Calculated properties

When neutral antisite N on the Si sublattice (N_Si) in tetragonal CaRhSiN [P4/nmm] (32-atom cell) is calculated with LAK, the average DOS within approximately ±0.4 eV of the Fermi level is 0.155 states/eV per atom.

When tetragonal FeCoAl2 [I4_1/amd] is calculated with r²SCAN (remark: doubtful: the cells may be in different spin or electronic states, so their differences needn't come from the stated change), the average DOS within approximately ±0.4 eV of the Fermi level is 0.580 states/eV per atom, the spin polarisation in the vicinity of the Fermi level is -60.51 % and the maximum atom-resolved spin moment is 1.146 Bohr magnetons.

When orthorhombic TiAuAlGa [Pmmm] is calculated with MS0, the average DOS within approximately ±0.4 eV of the Fermi level is 0.459 states/eV per atom.

When neutral H in an interstitial position (H_i) in trigonal Na2RhF6 [P-31m] (27-atom cell) is calculated with GGA-PBEsol, the average DOS within approximately ±0.4 eV of the Fermi level is 0.550 states/eV per atom, the spin polarisation in the vicinity of the Fermi level is -43.24 %, the net spin magnetization integrated over the cell is 2 Bohr magnetons and the maximum atom-resolved spin moment is 0.475 Bohr magnetons.

When the neutral Ge vacancy (V_Ge) (site 2 of 4) in trigonal Sn7Ge4Si [P3m1] (36-atom cell) is calculated with GGA-PBEsol, the average DOS within approximately ±0.4 eV of the Fermi level is 0.255 states/eV per atom.

When Be substituting for Si in Co2AlSi2 [P-3m1] (25% Be) is calculated with HSE03, the average DOS within approximately ±0.4 eV of the Fermi level is 0.460 states/eV per atom.

We ran rMS-RPBEl on the neutral Au vacancy (V_Au) (next to 4 Ag and 8 Au) in tetragonal Au3Ag2 [I4/mmm] (25-atom cell) and found that its average DOS within approximately ±0.4 eV of the Fermi level is 0.258 states/eV per atom.

We ran rev-vdW-DF2 on a neutral In-on-Cu antisite (site 2 of 2) in Cu6Zn6In [C2/m] (26-atom cell) and found that its average DOS within approximately ±0.4 eV of the Fermi level is 0.230 states/eV per atom.

We ran r²SCAN+SOC on a Si atom occupying an Al lattice site (Si_Al) in tetragonal Ti2Pd9Al [P4/mmm] (1 in 4) and found that its average DOS within approximately ±0.4 eV of the Fermi level is 0.349 states/eV per atom.

We ran HSE03 on a Rh atom occupying an Al lattice site (Rh_Al) in MAX-phase Ti2AlN (25% Rh) and found that its average DOS within approximately ±0.4 eV of the Fermi level is 0.417 states/eV per atom.

We ran r²SCAN+SOC on the neutral Hf vacancy (V_Hf) in tetragonal HfZrPd2Cu2Al2 [P-4m2] (32-atom cell) and found that its average DOS within approximately ±0.4 eV of the Fermi level is 0.456 states/eV per atom.

When cubic YLu3Ni16Cd4 [P-43m] is calculated with GGA-PBEsol, the average DOS within approximately ±0.4 eV of the Fermi level is 0.864 states/eV per atom and the enthalpy of mixing ΔH_mix from the F-43m end members YNi4Cd and LuNi4Cd is 0.212 meV per atom.

When a Sb atom occupying a Si lattice site (Sb_Si) in trigonal NiSiP2 [P3m1] (1 in 9) is calculated with r²SCAN, the average DOS within approximately ±0.4 eV of the Fermi level is 0.356 states/eV per atom.

We ran r²SCAN on monoclinic CePd2Al2In6 [C2/m] and found that its average DOS within approximately ±0.4 eV of the Fermi level is 0.441 states/eV per atom, its spin polarisation in the vicinity of the Fermi level is 37.65 % and its maximum atom-resolved spin moment is 1.071 Bohr magnetons.

When P substituting for S (3-fold site) in MgTi4S8 [R-3m] (1 in 32) is calculated with LDA, the average DOS within approximately ±0.4 eV of the Fermi level is 0.447 states/eV per atom.

When hexagonal Mg2LaZn3 [P6/mmm] is calculated with r²SCAN+rVV10, the average DOS within approximately ±0.4 eV of the Fermi level is 0.403 states/eV per atom.

When the neutral Rh self-interstitial (Rh_i) in hexagonal La6RhZn2 [P-62m] (27-atom cell) is calculated with HSE, the average DOS within approximately ±0.4 eV of the Fermi level is 0.928 states/eV per atom.

We ran r²SCAN on a Mg atom occupying a vanadium lattice site (Mg_V) in A15 V3Ir (1 in 24) and found that its average DOS within approximately ±0.4 eV of the Fermi level is 0.678 states/eV per atom.

When neutral antisite Hf on the Mg sublattice (Hf_Mg) in cubic MgHfPtZn [F-43m] (32-atom cell) is calculated with GGA-PBEsol, the average DOS within approximately ±0.4 eV of the Fermi level is 0.370 states/eV per atom.

When trigonal Y3Sb2Se [P-3m1] is calculated with GGA-PBEsol, the average DOS within approximately ±0.4 eV of the Fermi level is 0.305 states/eV per atom.

We ran HSE on Ba4ScNb3O12 [Im-3m] and found that its average DOS within approximately ±0.4 eV of the Fermi level is 0.231 states/eV per atom.

When orthorhombic In2AlSb3 [Cmc2_1] is calculated with vdW-DF2, the average DOS within approximately ±0.4 eV of the Fermi level is 0.355 states/eV per atom.

We ran GGA-PBEsol on neutral antisite Fe on the Pt sublattice (Fe_Pt) (site 3 of 5) in tetragonal TaFePt14 [P4/mmm] (32-atom cell) and found that its average DOS within approximately ±0.4 eV of the Fermi level is 1.025 states/eV per atom, its spin polarisation in the vicinity of the Fermi level is -3.81 %, its net spin magnetization integrated over the cell is 12.26 Bohr magnetons and its maximum atom-resolved spin moment is 3.255 Bohr magnetons.

When monoclinic Mn27Co2 [Cm] (close pair) is calculated with GGA-PBEsol, the average DOS within approximately ±0.4 eV of the Fermi level is 1.282 states/eV per atom, the spin polarisation in the vicinity of the Fermi level is 3.83 %, the net spin magnetization integrated over the cell is 5.192 Bohr magnetons, the maximum atom-resolved spin moment is 1.713 Bohr magnetons and the E_int of the pair (< 0 for attraction) is -0.298 eV.

We ran GGA-PBEsol on monoclinic MgPtAu6 [C2/m] and found that its average DOS within approximately ±0.4 eV of the Fermi level is 0.340 states/eV per atom.

We ran r²SCAN+SOC on neutral antisite Mg on the Y sublattice (Mg_Y) in trigonal Mg3Y3IrPt2 [P31m] (27-atom cell) and found that its average DOS within approximately ±0.4 eV of the Fermi level is 0.564 states/eV per atom.

When a Re atom occupying a Fe lattice site (Re_Fe) (next to 8 Fe) in D03-ordered Fe3Al (1 in 24) is calculated with GGA-PBEsol, the average DOS within approximately ±0.4 eV of the Fermi level is 1.064 states/eV per atom, the spin polarisation in the vicinity of the Fermi level is -2.78 % and the maximum atom-resolved spin moment is 2.418 Bohr magnetons.

We ran GGA-PBEsol on the neutral Al vacancy (V_Al) (next to 4 Al, 4 Pt and 4 Ti) in orthorhombic Ti2PtAl3 [Cmmm] (36-atom cell) and found that its average DOS within approximately ±0.4 eV of the Fermi level is 0.674 states/eV per atom.

When an Al atom occupying a Zn lattice site (Al_Zn) (next to 2 Ni and 7 Zn) in orthorhombic NiZn6 [Cmcm] (1 in 24) is calculated with HSE, the average DOS within approximately ±0.4 eV of the Fermi level is 0.207 states/eV per atom.

When hexagonal ScPt2Sn [P6_3/mmc] is calculated with HSE, the average DOS within approximately ±0.4 eV of the Fermi level is 0.315 states/eV per atom.

We ran r²SCAN+SOC on neutral antisite La on the Pd sublattice (La_Pd) in hexagonal La2PdAs2 [P6_3/mmc] (30-atom cell) and found that its average DOS within approximately ±0.4 eV of the Fermi level is 0.326 states/eV per atom.

We ran mTASK on W substituting for Ta (site 1 of 3) in Ta3Nb5C4 [P3m1] (1 in 12) and found that its average DOS within approximately ±0.4 eV of the Fermi level is 0.294 states/eV per atom.